Computed values

Task: estimate the r2SCAN+rVV10 + harmonic transition-state theory on rescaled rev-vdW-DF2 geometries and vibrations result for B out-diffusion at the Al-terminated γ-TiAl(110) surface (indices of the four-atom cell, 1.5 B atoms/nm², from its most stable site 2.15 to 5 Å deep to that up to 2.15 Å deep) (remark: not checked against measurements; the slab may have a lower magnetic state; a whole plane shifted sideways, so it may depend on the slab's size).
Answer: decimal logarithm of the rate constant k in reciprocal seconds at 200 °C -9.5, decimal logarithm of the rate constant k in reciprocal seconds at 300 °C -5.6 and decimal logarithm of the rate constant k in reciprocal seconds at 400 °C -2.8

Task: estimate the BEEF-vdW + harmonic transition-state theory on rescaled rev-vdW-DF2 geometries and vibrations result for boron diffusion toward the stepped Rh(211) surface from below (1.4 B atoms/nm², from the lowest-energy site at a depth of 2.15–4.3 Å to the lowest-energy site within 2.15 Å below the surface) (remark: not checked against measurements).
Answer: decimal logarithm of the rate constant k in reciprocal seconds at 200 °C -5.5, decimal logarithm of the rate constant k in reciprocal seconds at 300 °C -2.2 and decimal logarithm of the rate constant k in reciprocal seconds at 400 °C 0.1

Task: estimate the rev-vdW-DF2 + harmonic transition-state theory result for outward transport of oxygen atoms at the ScSi (010) facet terminated by scandium (c < a < b axes, O loading 10.3 atoms/nm² (6 per cell), one atom—the most weakly bound—moving from its preferred site 2.15–4.3 Å deep to its preferred site ≤ 2.15 Å deep, rest of the layer on the surface) (remark: not checked against measurements; a whole plane shifted sideways, so it may depend on the slab's size; the saddle leads to a state with a displaced host atom).
Answer: decimal logarithm of the rate constant k in reciprocal seconds at 200 °C 3.0, decimal logarithm of the rate constant k in reciprocal seconds at 300 °C 4.7 and decimal logarithm of the rate constant k in reciprocal seconds at 400 °C 5.9

Task: estimate the r2SCAN+rVV10 + harmonic transition-state theory on rescaled rev-vdW-DF2 geometries and vibrations result for O in-diffusion at the N-terminated ε-TaN(10-11) surface (most weakly bound atom of a 4.8 atoms/nm² O adlayer (4 per cell), the rest remaining adsorbed, from its most stable subsurface site within 2.15 Å of the surface to its most stable site at a depth of 2.15–4.3 Å) (remark: not checked against measurements; metastable, as a structure with another adatom moved lies lower; the saddle leads to a state with a displaced host atom).
Answer: decimal logarithm of the rate constant k in reciprocal seconds at 200 °C -17.2, decimal logarithm of the rate constant k in reciprocal seconds at 300 °C -11.9 and decimal logarithm of the rate constant k in reciprocal seconds at 400 °C -8.1